As₂GaIn₂N in P3m1, no. 156 | DFT (PBEsol) | calculated band gap E_g: 0.0 eV
HgN₂Si in P6̄m2, no. 187 | LAK (remark: doubtful: it includes the strain energy of another functional's geometry) | formation energy per atom: 1.5 eV per atom